Calculated properties

Crystal; Case; Method; Remark; Outward kinetic energy left to the fragment of 1 Ru and 1 Cl once it has escaped (estimated after a recoil of 8.844 eV) [eV]; Outward kinetic energy left to the fragment of 1 Ru and 1 Cl once it has escaped (estimated after a recoil of 9.33 eV) [eV]; Outward kinetic energy left to the fragment of 1 Ru and 1 Cl once it has escaped (estimated after a recoil of 12.38 eV) [eV]
initially bare Ru(0001), then modified (added Cl: 1.3 per nm²); recoil ejection of RuCl from the surface, kick along the outward normal to the group fragment of 1 Ru and 1 Cl as a whole with ligands that it shared with its neighbours, which has 9 Ru-Ru and 2 Cl-Ru bonds to the surface and whose Ru lies 1.95 Å below the highest atom, 0.76 nm² cell at 0 K; r2SCAN molecular dynamics; not checked against measurements; 0.02; 0.30; 3.48